Calculated properties

Q: What does r²SCAN with a full core hole give for an O atom (neighbours Ga at 1.86 Å (which has 4 O), In at 2.11 Å (5 O), In at 2.14 Å (4 O)) in amorphous InGaZnO₄ with a low mass density of 4.75 g cm⁻³ (undefected host, quenched structure no. 7, broadening width 1 eV, energies corrected to reproduce the experimental peak in ZnO) (remark: such values missed their lab check; a learned potential made the glass)?
A: The O K-edge onset energy (σ = 0.25 Mb) is 531.86 eV, the absorption-weighted mean photon energy ⟨E⟩ at the O K edge from 528 to 548 eV is 538.10 eV, the O K-edge XAS peak position (1st of 2 peaks) is 533.7 eV and the energy of the 2nd of 2 peaks in the O K-edge XANES is 537.1 eV.